Q: What does DFT (PBEsol) give for ScCr2Ga4 (I4/mmm)?
A: The elastic stiffness c13 is 66.91 GPa, the elastic stiffness c33 is 289.2 GPa, the elastic stiffness c44 is 81.22 GPa, the maximum local spin moment is 0.224 Bohr magnetons, the νH is 0.256 and the polycrystalline longitudinal sound velocity is 5.998 km s⁻¹.

Q: What does DFT-LDA give for RuNi2Cu (P4/mmm)?
A: The elastic stiffness c13 is 219.6 GPa, the elastic stiffness c33 is 320.5 GPa, the elastic stiffness c44 is 173.1 GPa, the νH is 0.305, the polycrystalline longitudinal sound velocity is 6.309 km s⁻¹ and the vt (polycrystal) is 3.344 km s⁻¹.

Q: What does DFT (PBEsol) give for ScPt2Zn (I-4m2)?
A: The elastic stiffness c13 is 134.2 GPa, the elastic stiffness c33 is 248.1 GPa, the elastic stiffness c44 is 68.36 GPa, the νH is 0.357, the polycrystalline longitudinal sound velocity is 4.299 km s⁻¹ and the vt (polycrystal) is 2.025 km s⁻¹.

Q: What does rVV10 give for NbSeTe (R3m)?
A: The elastic stiffness c13 is 12.87 GPa, the elastic stiffness c33 is 55.31 GPa, the elastic stiffness c44 is 11.14 GPa and the νH is 0.270.

Q: What does DFT (PBEsol) give for AgCd2GaSe4 (I-42m)?
A: The elastic stiffness c13 is 48.91 GPa, the elastic stiffness c33 is 67.06 GPa, the elastic stiffness c44 is 23.40 GPa, the νH is 0.362, the polycrystalline longitudinal sound velocity is 3.710 km s⁻¹ and the vt (polycrystal) is 1.724 km s⁻¹.

Q: What does DFT (PBEsol) give for LaAuSi (P-6m2)?
A: The elastic stiffness c13 is 67.89 GPa, the elastic stiffness c33 is 103.8 GPa, the elastic stiffness c44 is 43.87 GPa, the νH is 0.309, the polycrystalline longitudinal sound velocity is 4.141 km s⁻¹ and the vt (polycrystal) is 2.177 km s⁻¹.

Q: What does optPBE-vdW give for MgTi2Mo (P4/mmm)?
A: The elastic stiffness c13 is 63.48 GPa, the elastic stiffness c33 is 93.28 GPa, the elastic stiffness c44 is 17.60 GPa, the νH is 0.353, the polycrystalline longitudinal sound velocity is 5.111 km s⁻¹ and the vt (polycrystal) is 2.434 km s⁻¹.

Q: What does DFT (PBEsol) give for Hf4CrN3 (P6_3/mmc)?
A: The elastic stiffness c13 is 97.78 GPa, the elastic stiffness c33 is 323.4 GPa, the elastic stiffness c44 is 105.1 GPa, the maximum local spin moment is 2.386 Bohr magnetons and the νH is 0.247.

Task: estimate the DFT (PBEsol) result for MnFeNi6 (P4/mmm).
Answer: elastic stiffness c13 165.6 GPa, elastic stiffness c33 299.6 GPa, elastic stiffness c44 148.8 GPa, maximum local spin moment 3.164 Bohr magnetons and νH 0.281

Q: What does DFT (PBEsol) give for Co3PdNi (R3m)?
A: The elastic stiffness c13 is 130.1 GPa, the elastic stiffness c33 is 410.1 GPa, the elastic stiffness c44 is 87.30 GPa, the maximum local spin moment is 1.801 Bohr magnetons and the νH is 0.299.

Q: What does SG4 give for BaGe7P12 (R-3)?
A: The elastic stiffness c13 is 16.67 GPa, the elastic stiffness c33 is 87.58 GPa, the elastic stiffness c44 is 28.74 GPa and the νH is 0.190.

Task: estimate the DFT (PBEsol) result for CsLaTe2 (R-3m).
Answer: elastic stiffness c13 18.73 GPa, elastic stiffness c33 45.44 GPa, elastic stiffness c44 17.43 GPa, νH 0.272, polycrystalline longitudinal sound velocity 2.954 km s⁻¹ and vt (polycrystal) 1.654 km s⁻¹

Task: estimate the DFT (PBEsol) result for CsNaPo (P4/nmm).
Answer: elastic stiffness c13 11.55 GPa, elastic stiffness c33 21.94 GPa, elastic stiffness c44 5.53 GPa, νH 0.295, polycrystalline longitudinal sound velocity 2.234 km s⁻¹ and vt (polycrystal) 1.205 km s⁻¹

Task: estimate the DFT (PBEsol) result for SrNi2Ge (R-3m).
Answer: elastic stiffness c13 25.81 GPa, elastic stiffness c33 115.3 GPa, elastic stiffness c44 16.08 GPa, νH 0.305, polycrystalline longitudinal sound velocity 4.540 km s⁻¹ and vt (polycrystal) 2.404 km s⁻¹

Task: estimate the DFT (PBEsol) result for Co5Pd (P4/mmm).
Answer: elastic stiffness c13 199.4 GPa, elastic stiffness c33 290.4 GPa, elastic stiffness c44 150.1 GPa, maximum local spin moment 1.712 Bohr magnetons, νH 0.308 and polycrystalline longitudinal sound velocity 6.065 km s⁻¹

Q: What does DFT (PBEsol) give for MgLaPd2 (R-3m)?
A: The elastic stiffness c13 is 58.30 GPa, the elastic stiffness c33 is 101.2 GPa, the elastic stiffness c44 is 30.66 GPa, the νH is 0.327, the polycrystalline longitudinal sound velocity is 3.959 km s⁻¹ and the vt (polycrystal) is 2.008 km s⁻¹.

Q: What does DFT (PBEsol) give for BeSiSb2 (I-42d)?
A: The elastic stiffness c13 is 41.53 GPa, the elastic stiffness c33 is 103.1 GPa, the elastic stiffness c44 is 49.93 GPa, the νH is 0.230, the polycrystalline longitudinal sound velocity is 4.936 km s⁻¹ and the vt (polycrystal) is 2.925 km s⁻¹.

Q: What does r2SCAN meta-GGA give for Co3PtPd (R3m)?
A: The elastic stiffness c13 is 127.8 GPa, the elastic stiffness c33 is 378.6 GPa, the elastic stiffness c44 is 68.99 GPa, the maximum local spin moment is 2.108 Bohr magnetons, the νH is 0.315 and the polycrystalline longitudinal sound velocity is 5.229 km s⁻¹.

Task: estimate the DFT (PBEsol) result for CoPtCuAl5 (P4mm).
Answer: elastic stiffness c13 115.9 GPa, elastic stiffness c33 164.4 GPa, elastic stiffness c44 54.31 GPa, maximum local spin moment 0.183 Bohr magnetons, νH 0.336 and polycrystalline longitudinal sound velocity 5.275 km s⁻¹

Q: What does DFT (PBEsol) give for Co3CuAl2 (P3m1)?
A: The elastic stiffness c13 is 65.20 GPa, the elastic stiffness c33 is 298.5 GPa, the elastic stiffness c44 is 67.39 GPa, the maximum local spin moment is 1.242 Bohr magnetons, the νH is 0.297 and the polycrystalline longitudinal sound velocity is 5.930 km s⁻¹.

Q: What does DFT (PBEsol) give for Fe5Si (P-3m1)?
A: The elastic stiffness c13 is 133.8 GPa, the elastic stiffness c33 is 438.3 GPa, the elastic stiffness c44 is 84.53 GPa, the maximum local spin moment is 2.376 Bohr magnetons, the νH is 0.312 and the polycrystalline longitudinal sound velocity is 6.772 km s⁻¹.

Task: estimate the DFT-LDA result for CsICl6 (R-3m).
Answer: elastic stiffness c13 10.93 GPa, elastic stiffness c33 46.20 GPa, elastic stiffness c44 5.52 GPa, νH 0.322, polycrystalline longitudinal sound velocity 3.003 km s⁻¹ and vt (polycrystal) 1.539 km s⁻¹

Task: estimate the DFT (PBEsol) result for Ti2TaBi (P4/mmm).
Answer: elastic stiffness c13 81.99 GPa, elastic stiffness c33 229.2 GPa, elastic stiffness c44 74.04 GPa, νH 0.279, polycrystalline longitudinal sound velocity 4.517 km s⁻¹ and vt (polycrystal) 2.500 km s⁻¹

Task: estimate the DFT (PBEsol) result for Sc2SbTe (R-3m).
Answer: elastic stiffness c13 53.33 GPa, elastic stiffness c33 100.4 GPa, elastic stiffness c44 57.52 GPa, νH 0.266, polycrystalline longitudinal sound velocity 4.593 km s⁻¹ and vt (polycrystal) 2.592 km s⁻¹

Q: What does DFT (PBEsol) give for Zn3S2Te (P3m1)?
A: The elastic stiffness c13 is 38.44 GPa, the elastic stiffness c33 is 124.3 GPa, the elastic stiffness c44 is 24.84 GPa and the νH is 0.302.

Q: What does GAM give for TaRuGe (P-6m2)?
A: The elastic stiffness c13 is 82.90 GPa, the elastic stiffness c33 is 453.8 GPa, the elastic stiffness c44 is 85.20 GPa, the νH is 0.280, the polycrystalline longitudinal sound velocity is 5.417 km s⁻¹ and the vt (polycrystal) is 2.994 km s⁻¹.

Q: What does DFT (PBEsol) give for Cd2Hg2ZnS5 (I-4m2)?
A: The elastic stiffness c13 is 57.04 GPa, the elastic stiffness c33 is 79.97 GPa, the elastic stiffness c44 is 27.39 GPa, the νH is 0.365, the polycrystalline longitudinal sound velocity is 3.873 km s⁻¹ and the vt (polycrystal) is 1.788 km s⁻¹.

Q: What does DFT (PBEsol) give for Ti3Au4 (I4/mmm)?
A: The elastic stiffness c13 is 134.1 GPa, the elastic stiffness c33 is 258.7 GPa, the elastic stiffness c44 is 89.89 GPa, the maximum local spin moment is 0.232 Bohr magnetons and the νH is 0.340.

Q: What does DFT (PBEsol) give for ScGeTaO6 (P42nm)?
A: The elastic stiffness c13 is 143.0 GPa, the elastic stiffness c33 is 466.9 GPa, the elastic stiffness c44 is 99.36 GPa, the νH is 0.286, the polycrystalline longitudinal sound velocity is 7.338 km s⁻¹ and the vt (polycrystal) is 4.017 km s⁻¹.

Task: estimate the DFT (PBEsol) result for Ni8Au (I4/mmm).
Answer: elastic stiffness c13 184.0 GPa, elastic stiffness c33 296.1 GPa, elastic stiffness c44 127.1 GPa, maximum local spin moment 0.632 Bohr magnetons and νH 0.320

Task: estimate the DFT (PBEsol) result for FeCo2Ni (P3m1) (remark: doubtful).
Answer: elastic stiffness c13 112.7 GPa, elastic stiffness c33 414.4 GPa, elastic stiffness c44 89.81 GPa, maximum local spin moment 2.234 Bohr magnetons and νH 0.290

Q: What does r2SCAN meta-GGA give for FeRhNi2 (P4/mmm)?
A: The elastic stiffness c13 is 165.4 GPa, the elastic stiffness c33 is 314.5 GPa, the elastic stiffness c44 is 142.1 GPa, the maximum local spin moment is 3.279 Bohr magnetons and the νH is 0.294.